carbon dangling bond with three silicon back bonds near the interface between SiO$_{2}$ and the polar surfaces of 4H-SiC, 0.8 Å into the 4H-SiC from interface 2, the C face, (000-1), of 4H-SiC against SiO2, total charge +1, reaction: C-H + H on an anion → bare C + H2 by HISS (remark: one path at one site in one model; the same calculation in HSE06 missed its lab check) -> energy of the initial state relative to the neutral dangling bond alone, H2 in the gas and a hole at the valence edge of 4H-SiC -3.69 eV, energy of the transition state relative to the neutral dangling bond alone, H2 in the gas and a hole at the valence edge of 4H-SiC 0.44 eV, energy of the final state relative to the neutral dangling bond alone, H2 in the gas and a hole at the valence edge of 4H-SiC 0.04 eV